DFT results

With LDA on r2SCAN geometries, we obtain for shear displacement by [100] across the (010) plane in NiGe (nickel germanide) [Pnma] (interplanar spacing at the slip plane 1.72 Å, lattice parameters b < a < c) (remark: not checked against measurements) an unstable stacking energy, atoms relaxed only perpendicular to the fault plane of 1850 mJ/m².

Calculations on an inhibitor layer of octylphosphonic acid (bound by OctPO3H2 → PC8H18O3* + ½ H2) on bare (111) face of copper (simulation cell cross-section 1.48 nm²) with r2SCAN+rVV10 (remark: this method missed its lab check on layers' densities and losses) yield an incremental reaction energy per molecule from 0 to 0.7 molecules per nm² of -1.92 eV, an incremental reaction energy per molecule from 0.7 to 1.3 molecules per nm² of -2.58 eV, an incremental reaction energy per molecule from 1.3 to 2 molecules per nm² of -1.80 eV, an incremental reaction energy per molecule from 2 to 2.7 molecules per nm² of -1.74 eV, an incremental reaction energy per molecule from 2.7 to 3.4 molecules per nm² of -2.29 eV and an incremental reaction energy per molecule from 3.4 to 4 molecules per nm² of -2.89 eV.

With HSE06 on r2SCAN geometries, we obtain for an In atom (neighbours O at 2.08, 2.09, 2.10, 2.16 and 2.34 Å; nearest metal Ga at 2.99 Å; 2.96 Å from the defect) at an O vacancy holding two H (charge +1; as two H on metals; the missing O was bonded to 2 Ga and 2 Zn; nearest metals Ga at 1.8 Å, Zn at 2.1 Å, Ga at 2.7 Å, Zn at 3.0 Å and Zn at 3.6 Å) in reduced-density amorphous InGaZnO₄ (ρ = 5.24 g cm⁻³) (remark: a learned potential made the glass; the structure isn't a minimum in HSE06; this method's Ga and In couplings were 30 to 70% too small in two measured radicals; the isotropic part lacks core polarization; this form is never the stable one in HSE06) a ¹¹⁵In hyperfine tensor average (Axx + Ayy + Azz)/3 of -38.5 MHz, a principal value of A(¹¹⁵In) with the smallest magnitude of -37.7 MHz, an intermediate-magnitude principal value of the ¹¹⁵In hyperfine tensor of -38.1 MHz and a largest-magnitude eigenvalue of the In-115 hyperfine matrix of -39.6 MHz.

With RPBE-D3//r2SCAN+rVV10, we obtain for dicobalt hexacarbonyl tert-butylacetylene adsorbed on Si(100)-(2×1), with one Cl on each dimer atom (coverage 0.42 per nm², intact) (remark: not checked against measurements) an adsorption energy (negative if bound) of -0.56 eV.

With r2SCAN, we obtain for the 13 non-hydroxyl O atoms (those within 4 Å of the defect) at interstitial H (charge -1; as a hydroxyl; nearest metals In at 2.6 Å, Ga at 2.6 Å, Ga at 2.8 Å, In at 2.8 Å and In at 3.1 Å) in amorphous mixed oxide of indium, gallium and zinc in the atomic proportions 10:1:1 (remark: not checked against measurements; a learned potential made the glass; it may ionize in a larger cell; metals trap two of the electrons, and in HSE06 such forms are almost never as stable as charge +1; includes a lasting rearrangement of the glass; without the cell's charged background, about 0.2 eV higher per unit of positive charge) a mean initial-state O 1s core-level shift (CLS) in binding energy vs. the same atoms without the defect of 0.00 eV.

With transition-state theory on HSE06-D3(BJ)//r2SCAN+rVV10, we obtain for the reaction O-H* + MoCl5 → O-MoCl4* + HCl at a full inhibitor layer of bis(dimethylamino)dimethylsilane (bound by SiMe2(NMe2)2 + H* → SiC4H12N* + C2H7N; 3.1 per nm²), less one molecule per cell, on amorphous Ta2O5 with 4.7 OH per nm² (1.27 nm² cell, gas at 10 Pa) (remark: not checked against measurements; an unconfirmed saddle; one patch of a glass that a learned potential made; other bonds change too; the slab has a lower form; with estimated vibrations) a log10 of the reactive sticking probability at 400 °C of -0.5.

Calculations on an uncharged 180° domain wall in an NbOI2-type monolayer of NbOBr2 (at +4% strain along the metal-oxygen chain axis with the other axis held, started between two pairs of chains, two walls per 4 cells) with r2SCAN+rVV10 (remark: not checked against measurements; the wall may be at a saddle, and functionals differ widely) yield a domain wall formation energy (< 0 when stripe domains are lower in energy) of 0.73 meV/Å, a wall width (from the steepest gradient between rows) of 4.0 Å and a max. polar off-centering between DWs divided by the monodomain value of 1.

Calculations on monoclinic HfO₂, space group P21/c, doped with gadolinium (6.25% of cation sites) and containing 1.56% compensating oxygen vacancies (polar-phase (111) in-plane lattice, ε∥ = 0%, this phase in its lowest-energy epitaxial orientation, single quasirandom Hf₃₀Gd₂O₆₃ supercell) with PBEsol (remark: not checked against measurements; the monoclinic phase is strongly distorted; 4f levels left out) yield a calculated bandgap (counting any defect levels) of 4.01 eV.

With r2SCAN+rVV10, we obtain for Ti adatom on free-standing single-layer 1H-MoS₂ containing three empty S columns about one ring (remark: this method missed its lab check) an E_sheet + E_free atom − E_sheet+atom at the most stable site of 5.90 eV, a saddle-point energy for permeation relative to the free atom of -4.07 eV, an adsorption energy at the most stable site relative to bulk Ti, negative if more stable than the bulk of -1.02 eV, an E_f of the penetration transition state (μ_Ti = bulk Ti) of 0.81 eV, an energy of the lowest-energy site referenced to the adatom on the pristine sheet of -3.46 eV and a saddle-point energy for permeation through the sheet, relative to an adatom on the pristine sheet of -1.63 eV.

Calculations on antipolar orthorhombic (Pbca) Hf₀.₅Zr₀.₅O₂ co-doped with 12.5 cat.% Sc and 12.5 cat.% Nb (no applied stress, one SQS realization with cell contents Hf₁₂Zr₁₂Sc₄Nb₄O₆₄) with r2SCAN+rVV10 yield an average Bader charge of Sc of 2.13 e, an average Bader charge of Hf of 2.73 e, an average Bader charge of Zr of 2.69 e, an average Bader charge of Nb of 2.88 e and an average Bader charge of O of -1.33 e.

With LDA, we obtain for rock salt-type GaN:Ca,Ge (8.33% Ca, 8.33% Ge, relative to all cations) (no applied stress, one SQS realization with cell contents Ga₄₀Ca₄Ge₄N₄₈) (remark: not checked against measurements) a cell parameter a of 4.238 Å.

Calculations on a freestanding NW (wire axis ∥ [0001], D = 1.33 nm) of WC (tungsten carbide) [P6̄m2] (38 atoms/cell, cell formula W₁₉C₁₉) with RPBE on rescaled r2SCAN geometries (remark: this method missed its lab check on elements' work functions; partly reconstructed from the ideal cut) yield a work function of 4.80 eV.

Calculations on an O atom (bonded to 3 Al at 1.79 to 2.02 Å; 2.0 Å from the defect's centre; 4.1 Å into the amorphous Al2O3 from the interface at the Ga face (0001) of Al0.25Ga0.75N) at an O vacancy (charge 0; 4.8 Å into the amorphous Al2O3 from the interface at the Ga face (0001) of Al0.25Ga0.75N) in a stack of Al2O3 on Al0.25Ga0.75N(0001) with HSE06 ΔSCF (remark: atoms' shifts narrowly missed their lab check; one small model of the interface; the glass has partly ordered; atoms move off their sites) yield an O 1s binding energy shift relative to the average inside the defect-free amorphous Al₂O₃ of -0.68 eV.

Calculations on the reaction [CO2]H* + RuO4 → [CO2]ORuO2(OH)* at a full inhibitor layer of HCOOH (bound by HCOOH + OH* → CHO2* + H2O; 1.4 per nm²), less one molecule per cell, on methylated a-SiO₂ representing SiOCH, with surface densities of 2.8 nm⁻² for Si-CH₃ and 1.4 nm⁻² for OH (10 Pa gas pressure, 1.45 nm² cell) with transition-state theory on r2SCAN+rVV10 (remark: not checked against measurements; one patch of a glass that a learned potential made; the slab may have a lower form; with estimated vibrations) yield a log10 of the site-normalized net reaction rate in s⁻¹ at 150 °C, with competing channels neglected of -3.1, a log10 of the site-normalized net reaction rate in s⁻¹ at 250 °C, with competing channels neglected of -2.4 and a log10 of the site-normalized net reaction rate in s⁻¹ at 350 °C, with competing channels neglected of -1.9.

Calculations on gaseous RhH3⁺ (doublet, rearranged, cation of: rhodium trihydride) with ωB97X-D3(BJ) yield a zero-point energy correction of 0.571 eV.

With r2SCAN + Boltzmann transport with a constant mean free path, we obtain for L12 ScPt₃ (r²SCAN geometry) (remark: this method missed its lab check) an ordinary Hall coefficient for ωcτ ≪ 1 at 295 K (RH < 0 for electrons) of 2.90 ×10⁻¹⁰ m³/C.